Simulation summary

Formula; Symmetry; Case; Theory; Remark; Result
MgO; Fm-3m; Co on Mg's site, charge +1, no free-carrier scattering, 1e20 defects/cm³; r²SCAN + T-matrix and Boltzmann transport; this method missed its lab check on dopants that give free carriers; κL (300 K, defect mass perturbation only) 46.5 W m⁻¹ K⁻¹
4H-SiC; -; niobium atom occupying a silicon lattice site, polytype 4H, cubic (k) Si site, charge state +1, N_def = 1E20 cm^-3, carrier scattering of phonons omitted; PBEsol (partly with r²SCAN force constants) + T-matrix and Boltzmann transport; "the same calculation in r2SCAN missed its lab check on dopants that give free carriers; the defect's scattering is probably a little low; from a small supercell, whose images affect the defect strongly"; "lattice thermal conductivity perpendicular to the c axis at 300 K 167 W m⁻¹ K⁻¹; phonon thermal conductivity parallel to the c-axis at T = 300 K 145 W m⁻¹ K⁻¹"
bixbyite In₂O₃; -; potassium atom occupying an indium lattice site, In site with S₆ symmetry, charge state -2, free-carrier scattering neglected; r²SCAN + T-matrix and Boltzmann transport; "this method missed its lab check on dopants that give free carriers; the defect's scattering is probably a little low; rough, as an atom is too loosely held to be harmonic"; "lattice heat conductivity for 1 × 10¹⁷ defects per cubic centimetre at 300 K 13.4 W m⁻¹ K⁻¹; phonon thermal conductivity at 300 K and a defect density of 1 × 10¹⁸ cm⁻³ 13.4 W m⁻¹ K⁻¹; κL at 300 K with 1 × 10¹⁹ defects/cm³ 13.2 W m⁻¹ K⁻¹; lattice thermal conductivity κL (300 K, 1e20 defects/cm³) 11.7 W m⁻¹ K⁻¹; phonon thermal conductivity at 300 K and a defect density of 1 × 10²¹ cm⁻³ 7.53 W m⁻¹ K⁻¹"
ZnO; -; fluorine interstitial, net charge -1 per defect, number density 1 x 10^20/cm^3, scattering by free charge carriers excluded; r²SCAN + T-matrix and Boltzmann transport; "this method missed its lab check on dopants that give free carriers; the defect's scattering is probably a little low"; "lattice thermal conductivity perpendicular to the c axis at 300 K 35.4 W m⁻¹ K⁻¹; phonon thermal conductivity parallel to the c-axis at T = 300 K 39.4 W m⁻¹ K⁻¹"